Simulation summary

phosphorus volume diffusion in crystalline fcc rhodium by r2SCAN (remark: this method missed its lab check) → sum of migration energy and any defect formation energy 2.07 eV
hafnium volume diffusion in crystalline fcc iridium by r2SCAN (remark: this method missed its lab check) → sum of migration energy and any defect formation energy 4.18 eV
B diffusion along the Σ11 (332)[1-10] symmetric tilt grain boundary in bcc Mo by PBEsol (remark: the same calculation in r2SCAN missed its lab check) → [1$\bar{1}$0] diffusion activation energy, migration plus any defect formation 2.21 eV, [11$\bar{3}$] diffusion activation energy, migration plus any defect formation 0.88 eV, activation energy difference relative to bulk diffusion, along the easiest direction -0.35 eV, activation energy in the easiest direction minus the bulk value, plus the segregation energy -2.69 eV
diffusion of magnesium along the Σ3 (111)[1$\bar{1}$0] symmetrical tilt grain boundary in face-centered cubic copper by RPBE (remark: the same calculation in r2SCAN missed its lab check) → [1$\bar{1}$0] diffusion activation energy, migration plus any defect formation 1.51 eV, [11$\bar{2}$] diffusion activation energy, migration plus any defect formation 1.51 eV, activation energy difference relative to bulk diffusion, along the easiest direction -0.04 eV, activation energy in the easiest direction minus the bulk value, plus the segregation energy -0.04 eV